| Crystal | Symmetry | Case | Functional | Remark | Result |
|---|---|---|---|---|---|
| Cu2TlAlOSe3 | No. 1 | - | DFT-PBEsol | - | min. optical phonon freq. at Γ (imag. as negative) 44.50 cm^-1 |
| CdZr2Al | No. 123 | - | PET-OMAD-S (machine-learned potential) | - | V/N 19.6 Å³ per atom |
| hexagonal-diamond Ge | - | +2.4% biaxial strain parallel to (0001), zero out-of-plane strain | DFT-HSE06 | - | theoretical bandgap energy 0.00 eV |
| ScCuAg | No. 107 | - | DFT-PBEsol | without LO-TO splitting | ω_max(Γ) 243 cm^-1 |
| CaAgRhH6 | No. 216 | - | DD-r2SCANH | - | theoretical direct gap E_g,dir 5.172 eV |
| FeCoSn2Si2 | No. 5 | - | DFT-PBEsol | doubtful: the cell and its end members may not have kept one structure | mixing enthalpy with respect to I422 FeCoSn4 and I422 FeCoSi4 150.0 meV/atom |
| ordered VI0.75Br1.25 | No. 8 | - | HSE06+D3(BJ) | not the ground state | max. atomic spin moment m_s 2.698 μB |
| YNiB2 | No. 38 | under 2 GPa pressure | DFT-PBEsol | - | theoretical bandgap energy 0.00 eV |
| RuO2 | P42/mnm | +5.4% shear strain between [110] and [001] | DFT-r2SCAN | - | EPC constant λ 0.639; 300 K electron mean free path 4.990 nm |
| In4AuSb2As3 | Imm2 | - | r2SCAN+D3(BJ) | - | near-Fermi-level density of states (DOS, window half-width ≈ 0.4 eV) 0.401 states/eV per atom |
| HgZn3SeTe3 | No. 160 | under 3 GPa pressure | PBEsol+D3(BJ) | - | V/N 26.5 Å³ per atom |
| Sc2HfP2 | No. 71 | - | DFT-HSE06 | - | min. optical phonon freq. at Γ (imag. as negative) 49.48 cm^-1 |